Relaxed structures from a DFT study of the reaction O-Sn(NMe2)(OH)2* + H2O → O-Sn(OH)3* + HNMe2 (co-reactant's ligand exchange; following O-H* + Sn(NMe2)4 → O-Sn(NMe2)3* + HNMe2 and then O-Sn(NMe2)3* + H2O → O-Sn(NMe2)2(OH)* + HNMe2 and then O-Sn(NMe2)2(OH)* + H2O → O-Sn(NMe2)(OH)2* + HNMe2; the grafted Sn is bonded to one O of the surface) on α-cristobalite SiO2(101) with 4.9 single silanols per nm²

They can include metastable forms, forms that only their symmetry keeps from distorting, and reference structures, such as a clean host or a free molecule. Many lattices were held, and may come from another functional. Learned potentials proposed many of the starting structures, and made any amorphous part.

A slab (2 C, 23 H, 1 N, 66 O, 32 Si and 1 Sn atoms), relaxed in r2SCAN+rVV10 with the first 40 atoms held:
125
Lattice="12.8567 0 0 -2.0524 12.6918 0 0 0 25" pbc="T T F"
H 7.08 2.814 6
H 3.353 5.987 6
H -0.375 9.16 6
H 8.755 12.333 6
H 1.73 0.184 6.474
H 10.859 3.357 6.474
H 7.132 6.53 6.474
H 3.405 9.703 6.474
O 5.86 1.102 7.332
O 2.133 4.275 7.332
O 11.262 7.448 7.332
O 7.535 10.621 7.332
Si 6.589 2.542 7.355
Si 2.862 5.715 7.355
Si -0.866 8.888 7.355
Si 8.264 12.061 7.355
Si 2.254 0.294 7.843
O 9.266 0.518 7.774
Si 11.383 3.467 7.843
O 5.539 3.691 7.774
Si 7.656 6.64 7.843
O 1.812 6.864 7.774
Si 3.929 9.813 7.843
O 10.942 10.037 7.774
O 0 2.816 7.898
O 9.129 5.989 7.898
O 5.402 9.162 7.898
O 1.675 12.335 7.898
Si 5.232 0.017 8.345
O 2.383 1.84 8.29
Si 1.505 3.19 8.345
O 11.512 5.013 8.29
Si 10.634 6.363 8.345
O 7.785 8.186 8.29
Si 6.907 9.536 8.345
O 4.058 11.358 8.29
O 7.806 2.577 8.414
O 4.078 5.75 8.414
O 0.351 8.923 8.414
O 9.48 12.096 8.414
Si 9.112 1.722 8.847
Si 10.771 11.236 8.845
O 10.409 2.681 8.863
Si 5.379 4.892 8.854
O 6.68 5.85 8.866
Si 1.648 8.065 8.851
O 2.956 9.016 8.87
O -0.772 12.182 8.87
O 5.264 0.625 9.844
O 1.558 3.825 9.827
O 10.695 7.018 9.815
O 6.896 10.156 9.843
O 8.97 1.142 10.344
O 1.426 7.487 10.344
O 10.475 10.652 10.32
O 5.2 4.315 10.354
O 0.219 2.056 11.221
O 9.25 5.308 11.167
Si 10.038 6.719 11.249
Si 4.658 0.341 11.314
Si 0.939 3.506 11.277
Si 6.329 9.906 11.334
O 1.861 11.592 11.281
O 5.552 8.483 11.352
O -0.128 4.663 11.643
O 9.008 7.9 11.617
O 3.619 1.519 11.691
O -0.294 10.105 11.778
Si 11.094 10.772 11.806
O 5.324 11.091 11.775
Si 9.502 1.371 11.858
Si 5.716 4.482 11.882
Si 1.942 7.625 11.869
O 3.425 7.008 12.01
O 10.963 0.731 12.1
O 7.204 3.885 12.074
O 9.629 2.938 12.229
Si 8.744 4.283 12.322
O 5.812 6.041 12.306
O 2.055 9.171 12.344
Si 1.173 10.534 12.299
O -1.596 12.316 12.253
O 5.833 0.374 12.426
Si 12.525 1.031 12.358
O 2.104 3.541 12.397
O 11.201 6.698 12.373
Si 4.941 7.397 12.387
O 7.544 9.926 12.4
O 8.44 0.643 12.816
Si 3.417 2.682 12.808
O 4.707 3.662 12.838
Si -0.354 5.819 12.754
O 0.933 6.799 12.829
Si 8.828 9.02 12.773
O 10.135 9.976 12.84
Si 5.153 12.302 12.843
O -0.088 1.701 13.826
O 8.944 5.002 13.776
O 1.051 11.185 13.76
O 4.94 8.009 13.903
H 0.829 1.69 14.142
H 9.839 4.94 14.141
O -0.721 5.139 14.189
O 8.515 8.301 14.196
O 3.068 2.068 14.264
H 8.729 7.361 14.258
H 5.799 8.172 14.312
H -0.34 4.271 14.369
O 5.064 11.842 14.386
H 3.715 1.497 14.735
H 4.627 11.015 14.696
H 3.508 9.192 14.947
H 5.623 0.268 15.324
O 3.532 10.007 15.474
H -1.05 11.082 15.506
Sn 1.922 11.149 15.498
O 4.705 0.289 15.651
C -0.832 11.005 16.574
N 0.533 10.536 16.788
H -1.528 10.272 17
H -1.033 11.978 17.046
C 0.891 10.433 18.195
H 1.919 10.077 18.307
H 0.232 9.7 18.676
H 0.788 11.384 18.739

A slab (2 C, 25 H, 1 N, 67 O, 32 Si and 1 Sn atoms), relaxed in r2SCAN+rVV10 with the first 40 atoms held:
128
Lattice="12.8567 0 0 -2.0524 12.6918 0 0 0 25" pbc="T T F"
H 7.08 2.814 6
H 3.353 5.987 6
H -0.375 9.16 6
H 8.755 12.333 6
H 1.73 0.184 6.474
H 10.859 3.357 6.474
H 7.132 6.53 6.474
H 3.405 9.703 6.474
O 5.86 1.102 7.332
O 2.133 4.275 7.332
O 11.262 7.448 7.332
O 7.535 10.621 7.332
Si 6.589 2.542 7.355
Si 2.862 5.715 7.355
Si -0.866 8.888 7.355
Si 8.264 12.061 7.355
Si 2.254 0.294 7.843
O 9.266 0.518 7.774
Si 11.383 3.467 7.843
O 5.539 3.691 7.774
Si 7.656 6.64 7.843
O 1.812 6.864 7.774
Si 3.929 9.813 7.843
O 10.942 10.037 7.774
O 0 2.816 7.898
O 9.129 5.989 7.898
O 5.402 9.162 7.898
O 1.675 12.335 7.898
Si 5.232 0.017 8.345
O 2.383 1.84 8.29
Si 1.505 3.19 8.345
O 11.512 5.013 8.29
Si 10.634 6.363 8.345
O 7.785 8.186 8.29
Si 6.907 9.536 8.345
O 4.058 11.358 8.29
O 7.806 2.577 8.414
O 4.078 5.75 8.414
O 0.351 8.923 8.414
O 9.48 12.096 8.414
Si 9.112 1.722 8.849
Si 1.647 8.066 8.848
Si 10.769 11.236 8.843
O 10.409 2.683 8.863
Si 5.378 4.891 8.856
O 6.68 5.848 8.867
O 2.956 9.014 8.871
O -0.774 12.181 8.871
O 5.279 0.648 9.833
O 1.558 3.819 9.831
O 10.7 7.015 9.817
O 6.898 10.142 9.849
O 8.977 1.148 10.35
O 1.426 7.486 10.345
O 10.454 10.645 10.309
O 5.188 4.317 10.356
O 0.183 2.094 11.247
O 9.252 5.304 11.166
Si 10.031 6.719 11.245
O 1.843 11.603 11.186
Si 4.653 0.343 11.292
Si 0.95 3.518 11.29
Si 6.327 9.902 11.341
O 5.546 8.479 11.371
O 9.001 7.899 11.606
O 3.611 1.515 11.678
O -0.073 4.721 11.656
O -0.304 10.104 11.738
Si 11.085 10.775 11.788
O 5.329 11.093 11.764
Si 9.487 1.371 11.872
Si 5.699 4.475 11.886
Si 1.944 7.672 11.861
O 3.406 7.026 12.044
O 10.95 0.737 12.132
O 7.194 3.889 12.064
O 9.616 2.941 12.247
Si 1.16 10.579 12.239
O -1.607 12.323 12.218
Si 8.731 4.285 12.32
O 5.784 6.033 12.318
O 2.054 9.219 12.315
O 5.809 0.346 12.421
Si 12.516 1.036 12.37
O 2.111 3.534 12.411
O 11.188 6.704 12.38
Si 4.933 7.4 12.412
O 7.542 9.914 12.411
O 8.414 0.647 12.817
Si 3.417 2.655 12.82
O 4.705 3.64 12.845
Si -0.346 5.861 12.761
Si 8.834 9.015 12.77
O 10.14 9.975 12.833
O 0.899 6.914 12.865
Si 5.135 12.29 12.851
O 1.043 11.288 13.663
O -0.066 1.669 13.847
O 8.917 5.021 13.77
O 4.94 8 13.929
H 0.862 1.672 14.135
H 9.797 4.937 14.161
O -0.674 5.203 14.214
H 8.69 7.319 14.205
O 8.567 8.278 14.193
O 3.057 2.026 14.262
H 5.797 8.223 14.313
H -0.26 4.357 14.419
O 5.067 11.812 14.382
H 0.793 8.187 14.482
H 3.65 1.38 14.726
H 4.547 11.037 14.709
H 3.481 9.174 15.125
O 0.914 8.749 15.267
H 5.458 0.195 15.398
O 3.485 10.065 15.505
Sn 1.749 11.008 15.462
H -1.023 12.073 15.461
O 4.522 0.18 15.652
H 0.05 8.905 15.677
C -0.727 12.066 16.514
H 1.744 0.36 16.771
N 0.195 10.954 16.777
H -1.632 11.92 17.116
C 0.593 10.927 18.186
H 1.289 10.104 18.37
H 1.06 11.864 18.526
H -0.299 10.758 18.801

A slab (2 C, 25 H, 1 N, 67 O, 32 Si and 1 Sn atoms), relaxed in r2SCAN+rVV10 with the first 40 atoms held:
128
Lattice="12.8567 0 0 -2.0524 12.6918 0 0 0 25" pbc="T T F"
H 7.08 2.814 6
H 3.353 5.987 6
H -0.375 9.16 6
H 8.755 12.333 6
H 1.73 0.184 6.474
H 10.859 3.357 6.474
H 7.132 6.53 6.474
H 3.405 9.703 6.474
O 5.86 1.102 7.332
O 2.133 4.275 7.332
O 11.262 7.448 7.332
O 7.535 10.621 7.332
Si 6.589 2.542 7.355
Si 2.862 5.715 7.355
Si -0.866 8.888 7.355
Si 8.264 12.061 7.355
Si 2.254 0.294 7.843
O 9.266 0.518 7.774
Si 11.383 3.467 7.843
O 5.539 3.691 7.774
Si 7.656 6.64 7.843
O 1.812 6.864 7.774
Si 3.929 9.813 7.843
O 10.942 10.037 7.774
O 0 2.816 7.898
O 9.129 5.989 7.898
O 5.402 9.162 7.898
O 1.675 12.335 7.898
Si 5.232 0.017 8.345
O 2.383 1.84 8.29
Si 1.505 3.19 8.345
O 11.512 5.013 8.29
Si 10.634 6.363 8.345
O 7.785 8.186 8.29
Si 6.907 9.536 8.345
O 4.058 11.358 8.29
O 7.806 2.577 8.414
O 4.078 5.75 8.414
O 0.351 8.923 8.414
O 9.48 12.096 8.414
Si 9.111 1.722 8.846
Si 10.771 11.237 8.844
O 10.41 2.68 8.863
Si 5.379 4.892 8.854
O 6.679 5.85 8.866
Si 1.647 8.064 8.852
O 2.954 9.015 8.87
O -0.772 12.182 8.87
O 1.583 3.834 9.823
O 10.698 7.022 9.813
O 6.893 10.157 9.844
O 5.256 0.599 9.853
O 8.961 1.147 10.343
O 5.206 4.304 10.35
O 1.425 7.474 10.341
O 10.461 10.67 10.322
O 0.255 2.035 11.168
O 9.247 5.318 11.162
Si 10.048 6.721 11.249
Si 4.685 0.331 11.342
Si 0.959 3.492 11.264
Si 6.337 9.931 11.345
O 5.553 8.509 11.376
O 1.895 11.583 11.382
O -0.129 4.628 11.633
O 9.029 7.906 11.629
O 3.636 1.512 11.697
O -0.286 10.112 11.722
Si 9.509 1.382 11.849
Si 11.106 10.778 11.797
O 5.353 11.127 11.792
Si 5.728 4.482 11.874
Si 1.945 7.597 11.867
O 3.436 6.992 11.995
O 10.976 0.737 12.059
O 7.214 3.881 12.076
O 9.653 2.952 12.209
Si 12.533 1.04 12.314
Si 8.753 4.287 12.315
O 5.831 6.046 12.275
Si 1.16 10.5 12.34
O -1.588 12.321 12.268
O 5.87 0.418 12.433
O 2.105 3.515 12.407
O 11.218 6.679 12.366
Si 4.948 7.393 12.379
O 2.039 9.134 12.357
O 7.567 9.936 12.396
Si -0.347 5.784 12.746
O 8.473 0.669 12.836
Si 3.438 2.677 12.805
O 4.711 3.676 12.837
O 0.949 6.749 12.825
Si 8.848 9.033 12.777
O 10.159 9.985 12.846
Si 5.177 12.332 12.881
O -0.1 1.767 13.765
O 8.957 5 13.772
O 0.941 11.061 13.823
O 4.937 7.958 13.913
H 0.829 1.835 14.037
H 9.858 4.955 14.126
O -0.715 5.085 14.173
O 8.546 8.323 14.209
O 3.098 2.059 14.268
H -0.428 4.169 14.277
H 8.737 7.378 14.263
H 5.785 8.202 14.303
O 5.098 11.868 14.411
H 3.671 1.399 14.702
H 3.638 9.215 14.74
H 4.547 11.076 14.688
H -1.09 12.223 14.829
O 3.555 10.04 15.244
Sn 1.744 10.83 15.598
H 5.421 0.01 15.663
H 1.672 0.792 15.857
C -0.945 12.551 15.856
O 2.429 12.673 15.907
H 0.136 0.024 16.333
H 1.798 8.556 16.618
O 1.138 9.257 16.648
H -0.687 10.658 16.595
N -0.168 11.536 16.587
H 2.778 0.115 17.993
C 0.077 11.932 17.99
H 0.566 11.109 18.511
H -0.866 12.174 18.489

A slab (2 C, 25 H, 1 N, 67 O, 32 Si and 1 Sn atoms), relaxed in r2SCAN+rVV10 with the first 40 atoms held:
128
Lattice="12.8567 0 0 -2.0524 12.6918 0 0 0 25" pbc="T T F"
H 7.08 2.814 6
H 3.353 5.987 6
H -0.375 9.16 6
H 8.755 12.333 6
H 1.73 0.184 6.474
H 10.859 3.357 6.474
H 7.132 6.53 6.474
H 3.405 9.703 6.474
O 5.86 1.102 7.332
O 2.133 4.275 7.332
O 11.262 7.448 7.332
O 7.535 10.621 7.332
Si 6.589 2.542 7.355
Si 2.862 5.715 7.355
Si -0.866 8.888 7.355
Si 8.264 12.061 7.355
Si 2.254 0.294 7.843
O 9.266 0.518 7.774
Si 11.383 3.467 7.843
O 5.539 3.691 7.774
Si 7.656 6.64 7.843
O 1.812 6.864 7.774
Si 3.929 9.813 7.843
O 10.942 10.037 7.774
O 0 2.816 7.898
O 9.129 5.989 7.898
O 5.402 9.162 7.898
O 1.675 12.335 7.898
Si 5.232 0.017 8.345
O 2.383 1.84 8.29
Si 1.505 3.19 8.345
O 11.512 5.013 8.29
Si 10.634 6.363 8.345
O 7.785 8.186 8.29
Si 6.907 9.536 8.345
O 4.058 11.358 8.29
O 7.806 2.577 8.414
O 4.078 5.75 8.414
O 0.351 8.923 8.414
O 9.48 12.096 8.414
Si 5.382 4.892 8.839
Si 10.772 11.238 8.849
Si 9.104 1.719 8.85
O 10.41 2.672 8.865
O 6.678 5.855 8.865
Si 1.653 8.065 8.853
O 2.954 9.023 8.868
O -0.773 12.184 8.871
O 5.244 0.652 9.831
O 1.548 3.787 9.847
O 10.705 7.023 9.812
O 6.895 10.189 9.828
O 8.894 1.148 10.343
O 5.218 4.268 10.316
O 10.496 10.662 10.333
O 1.498 7.474 10.354
O 9.331 5.273 11.173
Si 4.645 0.394 11.307
O 0.189 2.085 11.327
Si 0.946 3.513 11.319
Si 10.065 6.712 11.252
O 5.508 8.532 11.293
Si 6.304 9.944 11.309
O 1.813 11.662 11.274
O 8.999 7.868 11.61
O 3.629 1.587 11.713
O -0.091 4.709 11.661
Si 9.469 1.325 11.847
Si 5.781 4.499 11.812
Si 11.075 10.78 11.837
O 5.3 11.118 11.765
Si 1.988 7.658 11.886
O -0.303 10.134 11.856
O 10.926 0.645 11.959
O 7.253 3.878 12.028
O 5.903 6.076 12.127
O 3.471 7.065 12.146
O 9.65 2.885 12.242
Si 8.794 4.249 12.315
O 2.078 9.225 12.291
Si 1.18 10.587 12.307
O -1.634 12.315 12.322
O 5.834 0.435 12.394
Si 12.441 1.014 12.393
O 2.121 3.577 12.433
O 11.228 6.739 12.376
Si 5.033 7.409 12.354
O 7.523 9.92 12.37
Si 8.795 9.004 12.745
Si 3.477 2.775 12.809
O 4.751 3.767 12.806
Si -0.322 5.866 12.768
O 0.957 6.858 12.843
O 10.108 9.947 12.84
O 8.436 0.607 12.852
Si 5.106 12.311 12.859
O 8.971 4.971 13.77
O 1.241 11.167 13.788
O 12.53 1.662 13.871
O 5.284 7.934 13.884
H 6.211 8.049 14.149
H 9.855 4.899 14.16
O -0.687 5.196 14.208
O 8.409 8.277 14.156
H 2.848 9.611 14.186
O 3.295 2.228 14.322
H 8.723 7.37 14.268
H -0.296 4.337 14.406
O 4.903 11.799 14.372
H 0.17 1.151 14.548
H 4.394 10.965 14.555
H 4.011 1.725 14.773
H 4.086 8.951 14.796
O 3.447 9.676 14.945
H 1.983 1.398 15.217
H 3.278 12.595 15.446
H -0.566 8.877 15.548
O 1.519 0.608 15.567
Sn 0.856 11.896 15.562
H 1.211 8.867 15.728
O 4.519 0.316 15.793
C 0.27 9.071 16.24
N 0.266 10.425 16.79
H 10.983 10.555 16.948
H 0.186 8.361 17.072
C -0.958 10.712 17.538
H -0.959 11.741 17.903
H -0.997 10.044 18.407

A slab (2 C, 25 H, 1 N, 67 O, 32 Si and 1 Sn atoms), relaxed in r2SCAN+rVV10 with the first 40 atoms held:
128
Lattice="12.8567 0 0 -2.0524 12.6918 0 0 0 25" pbc="T T F"
H 7.08 2.814 6
H 3.353 5.987 6
H -0.375 9.16 6
H 8.755 12.333 6
H 1.73 0.184 6.474
H 10.859 3.357 6.474
H 7.132 6.53 6.474
H 3.405 9.703 6.474
O 5.86 1.102 7.332
O 2.133 4.275 7.332
O 11.262 7.448 7.332
O 7.535 10.621 7.332
Si 6.589 2.542 7.355
Si 2.862 5.715 7.355
Si -0.866 8.888 7.355
Si 8.264 12.061 7.355
Si 2.254 0.294 7.843
O 9.266 0.518 7.774
Si 11.383 3.467 7.843
O 5.539 3.691 7.774
Si 7.656 6.64 7.843
O 1.812 6.864 7.774
Si 3.929 9.813 7.843
O 10.942 10.037 7.774
O 0 2.816 7.898
O 9.129 5.989 7.898
O 5.402 9.162 7.898
O 1.675 12.335 7.898
Si 5.232 0.017 8.345
O 2.383 1.84 8.29
Si 1.505 3.19 8.345
O 11.512 5.013 8.29
Si 10.634 6.363 8.345
O 7.785 8.186 8.29
Si 6.907 9.536 8.345
O 4.058 11.358 8.29
O 7.806 2.577 8.414
O 4.078 5.75 8.414
O 0.351 8.923 8.414
O 9.48 12.096 8.414
Si 9.111 1.722 8.85
Si 1.648 8.066 8.847
Si 10.77 11.237 8.842
O 10.409 2.682 8.862
Si 5.378 4.89 8.856
O 6.68 5.848 8.866
O 2.957 9.014 8.871
O -0.774 12.182 8.87
O 5.282 0.654 9.83
O 1.559 3.82 9.829
O 10.698 7.014 9.818
O 6.898 10.142 9.848
O 8.975 1.147 10.35
O 1.428 7.484 10.343
O 10.459 10.644 10.309
O 5.186 4.317 10.356
O 0.185 2.095 11.245
O 9.258 5.302 11.171
Si 10.035 6.717 11.25
O 1.853 11.601 11.17
Si 4.658 0.343 11.288
Si 0.954 3.519 11.289
Si 6.333 9.902 11.342
O 5.559 8.474 11.375
O 9.006 7.897 11.62
O 3.612 1.512 11.677
O -0.067 4.723 11.655
O -0.295 10.108 11.736
Si 11.093 10.778 11.786
O 5.329 11.088 11.767
Si 9.489 1.367 11.872
Si 5.701 4.471 11.885
Si 1.952 7.672 11.856
O 3.413 7.025 12.037
O 10.953 0.735 12.125
O 7.196 3.886 12.055
O 9.617 2.936 12.25
Si 1.173 10.581 12.228
O -1.6 12.326 12.215
Si 8.732 4.281 12.32
O 5.787 6.028 12.321
O 2.064 9.22 12.305
O 5.814 0.346 12.415
Si 12.518 1.037 12.368
O 2.117 3.535 12.408
O 11.197 6.704 12.381
Si 4.939 7.397 12.414
O 7.552 9.92 12.406
O 8.419 0.638 12.818
Si 3.419 2.651 12.819
O 4.709 3.634 12.844
Si -0.338 5.862 12.762
Si 8.842 9.022 12.775
O 10.15 9.979 12.833
O 0.907 6.915 12.863
Si 5.136 12.286 12.853
O 1.067 11.301 13.648
O -0.067 1.669 13.845
O 8.91 5.016 13.772
O 4.939 7.998 13.931
H 0.859 1.661 14.139
H 9.782 4.918 14.177
O -0.659 5.205 14.216
H 8.701 7.345 14.231
O 8.575 8.303 14.208
O 3.054 2.026 14.261
H 5.793 8.223 14.32
H -0.246 4.358 14.421
O 5.061 11.81 14.383
H 0.802 8.166 14.46
H 3.644 1.383 14.732
H 4.537 11.04 14.717
O 0.938 8.744 15.231
H 3.462 9.183 15.157
H -1.153 11.686 15.276
H 5.444 0.196 15.422
O 3.472 10.08 15.52
Sn 1.733 11.014 15.46
O 4.507 0.183 15.672
H 0.101 8.84 15.71
C -0.912 11.834 16.333
H 1.385 0.206 16.49
N 0.159 10.922 16.753
H -1.813 11.609 16.916
C 0.516 11.147 18.155
H 0.834 12.179 18.364
H 1.317 10.468 18.461
H -0.36 10.934 18.779

A slab (2 C, 25 H, 1 N, 67 O, 32 Si and 1 Sn atoms), relaxed in r2SCAN+rVV10 with the first 40 atoms held:
128
Lattice="12.8567 0 0 -2.0524 12.6918 0 0 0 25" pbc="T T F"
H 7.08 2.814 6
H 3.353 5.987 6
H -0.375 9.16 6
H 8.755 12.333 6
H 1.73 0.184 6.474
H 10.859 3.357 6.474
H 7.132 6.53 6.474
H 3.405 9.703 6.474
O 5.86 1.102 7.332
O 2.133 4.275 7.332
O 11.262 7.448 7.332
O 7.535 10.621 7.332
Si 6.589 2.542 7.355
Si 2.862 5.715 7.355
Si -0.866 8.888 7.355
Si 8.264 12.061 7.355
Si 2.254 0.294 7.843
O 9.266 0.518 7.774
Si 11.383 3.467 7.843
O 5.539 3.691 7.774
Si 7.656 6.64 7.843
O 1.812 6.864 7.774
Si 3.929 9.813 7.843
O 10.942 10.037 7.774
O 0 2.816 7.898
O 9.129 5.989 7.898
O 5.402 9.162 7.898
O 1.675 12.335 7.898
Si 5.232 0.017 8.345
O 2.383 1.84 8.29
Si 1.505 3.19 8.345
O 11.512 5.013 8.29
Si 10.634 6.363 8.345
O 7.785 8.186 8.29
Si 6.907 9.536 8.345
O 4.058 11.358 8.29
O 7.806 2.577 8.414
O 4.078 5.75 8.414
O 0.351 8.923 8.414
O 9.48 12.096 8.414
Si 9.112 1.722 8.849
Si 1.648 8.066 8.846
Si 10.77 11.236 8.843
O 10.409 2.683 8.862
Si 5.377 4.89 8.856
O 6.68 5.848 8.867
O 2.956 9.014 8.871
O -0.774 12.182 8.87
O 5.28 0.652 9.831
O 1.558 3.82 9.83
O 10.7 7.014 9.818
O 6.895 10.146 9.846
O 8.978 1.147 10.349
O 1.429 7.479 10.34
O 10.464 10.644 10.312
O 5.183 4.318 10.356
O 0.184 2.093 11.245
O 9.257 5.303 11.17
O 1.846 11.6 11.169
Si 4.654 0.34 11.288
Si 0.954 3.516 11.291
Si 10.037 6.718 11.25
Si 6.33 9.902 11.34
O 5.563 8.471 11.371
O 9.008 7.899 11.617
O 3.609 1.509 11.678
O -0.069 4.719 11.662
Si 1.958 7.67 11.85
O -0.297 10.106 11.752
Si 11.092 10.778 11.792
O 5.323 11.084 11.771
Si 9.486 1.367 11.873
Si 5.701 4.47 11.884
O 7.197 3.882 12.05
O 3.418 7.022 12.034
O 10.951 0.736 12.13
Si 1.175 10.578 12.232
O -1.602 12.326 12.219
O 9.615 2.936 12.251
Si 8.73 4.282 12.319
O 5.79 6.025 12.323
O 2.067 9.217 12.298
O 5.808 0.343 12.417
Si 12.516 1.037 12.37
O 2.116 3.532 12.409
O 11.198 6.704 12.382
Si 4.944 7.396 12.413
O 7.551 9.925 12.402
O 8.414 0.638 12.814
Si 3.42 2.65 12.819
O 4.711 3.631 12.843
Si -0.336 5.863 12.763
Si 8.837 9.023 12.772
O 10.145 9.979 12.837
O 0.913 6.913 12.859
Si 5.132 12.285 12.855
O 1.089 11.296 13.653
O -0.067 1.674 13.846
O 8.905 5.02 13.769
O 4.944 8 13.928
H 0.86 1.668 14.135
H 9.766 4.906 14.192
O -0.643 5.22 14.227
H 8.694 7.343 14.225
O 8.556 8.3 14.201
O 3.057 2.028 14.264
H 5.799 8.23 14.313
H -0.244 4.364 14.423
H 0.891 8.094 14.41
O 5.061 11.817 14.387
H 3.643 1.385 14.737
H 4.539 11.048 14.726
O 1.034 8.694 15.165
H 3.467 9.192 15.188
H -1.183 10.398 15.262
H 5.436 0.189 15.452
O 3.483 10.094 15.538
Sn 1.732 11.009 15.474
O 4.501 0.174 15.711
H 0.377 8.498 15.844
H -1.327 12.046 15.901
C -1.102 11.002 16.17
N 0.211 10.829 16.802
H 10.98 10.664 16.868
H 2.241 0.051 17.785
C 0.341 11.672 17.99
H 1.327 11.55 18.443
H -0.41 11.359 18.725

A slab (2 C, 25 H, 1 N, 67 O, 32 Si and 1 Sn atoms), relaxed in r2SCAN+rVV10 with the first 40 atoms held:
128
Lattice="12.8567 0 0 -2.0524 12.6918 0 0 0 25" pbc="T T F"
H 7.08 2.814 6
H 3.353 5.987 6
H -0.375 9.16 6
H 8.755 12.333 6
H 1.73 0.184 6.474
H 10.859 3.357 6.474
H 7.132 6.53 6.474
H 3.405 9.703 6.474
O 5.86 1.102 7.332
O 2.133 4.275 7.332
O 11.262 7.448 7.332
O 7.535 10.621 7.332
Si 6.589 2.542 7.355
Si 2.862 5.715 7.355
Si -0.866 8.888 7.355
Si 8.264 12.061 7.355
Si 2.254 0.294 7.843
O 9.266 0.518 7.774
Si 11.383 3.467 7.843
O 5.539 3.691 7.774
Si 7.656 6.64 7.843
O 1.812 6.864 7.774
Si 3.929 9.813 7.843
O 10.942 10.037 7.774
O 0 2.816 7.898
O 9.129 5.989 7.898
O 5.402 9.162 7.898
O 1.675 12.335 7.898
Si 5.232 0.017 8.345
O 2.383 1.84 8.29
Si 1.505 3.19 8.345
O 11.512 5.013 8.29
Si 10.634 6.363 8.345
O 7.785 8.186 8.29
Si 6.907 9.536 8.345
O 4.058 11.358 8.29
O 7.806 2.577 8.414
O 4.078 5.75 8.414
O 0.351 8.923 8.414
O 9.48 12.096 8.414
Si 9.112 1.722 8.849
Si 1.648 8.066 8.846
Si 10.77 11.236 8.844
O 10.409 2.683 8.863
Si 5.377 4.89 8.856
O 6.68 5.848 8.866
O 2.956 9.015 8.872
O -0.774 12.182 8.87
O 5.28 0.65 9.832
O 1.558 3.82 9.831
O 10.702 7.014 9.817
O 6.895 10.146 9.846
O 8.978 1.148 10.35
O 1.431 7.479 10.341
O 10.463 10.643 10.312
O 5.183 4.315 10.354
O 0.189 2.093 11.249
O 9.257 5.305 11.168
Si 10.037 6.719 11.248
O 1.844 11.607 11.187
Si 4.656 0.345 11.291
Si 0.956 3.518 11.292
Si 6.329 9.908 11.341
O 5.557 8.479 11.374
O 9.007 7.899 11.613
O 3.613 1.519 11.676
O -0.068 4.721 11.663
O -0.296 10.105 11.75
Si 11.093 10.776 11.791
O 5.328 11.094 11.77
Si 9.49 1.37 11.872
Si 5.703 4.472 11.882
Si 1.959 7.672 11.851
O 7.197 3.882 12.046
O 3.419 7.023 12.039
O 10.953 0.736 12.127
O 9.62 2.94 12.248
Si 1.173 10.577 12.242
O -1.602 12.324 12.218
Si 8.731 4.282 12.316
O 5.795 6.029 12.312
O 2.07 9.219 12.297
O 5.812 0.352 12.418
Si 12.519 1.035 12.371
O 2.118 3.538 12.411
O 11.196 6.703 12.382
Si 4.945 7.397 12.413
O 7.552 9.927 12.401
O 8.418 0.646 12.817
Si 3.422 2.655 12.82
O 4.712 3.639 12.846
Si -0.336 5.865 12.763
Si 8.836 9.022 12.77
O 10.147 9.975 12.837
O 0.912 6.918 12.86
Si 5.135 12.293 12.855
O 1.073 11.276 13.671
O -0.067 1.67 13.847
O 8.902 5.018 13.768
O 4.954 7.991 13.932
H 0.859 1.661 14.14
H 9.768 4.912 14.183
O -0.644 5.224 14.228
H 8.691 7.338 14.219
O 8.55 8.294 14.195
O 3.061 2.027 14.262
H 5.812 8.216 14.313
H -0.229 4.378 14.435
H 0.892 8.088 14.423
O 5.066 11.824 14.387
H 3.647 1.382 14.733
H 4.551 11.049 14.727
O 1.058 8.683 15.177
H 3.495 9.187 15.18
H -1.179 10.449 15.348
H 5.444 0.191 15.443
O 3.508 10.089 15.531
Sn 1.753 10.997 15.481
O 4.508 0.169 15.698
H 0.413 8.497 15.87
H -1.286 12.065 16.075
C -1.059 11.007 16.282
N 0.275 10.795 16.852
H 11.046 10.64 16.992
H 0.304 12.655 17.932
C 0.462 11.575 18.074
H 1.468 11.428 18.475
H -0.255 11.225 18.827
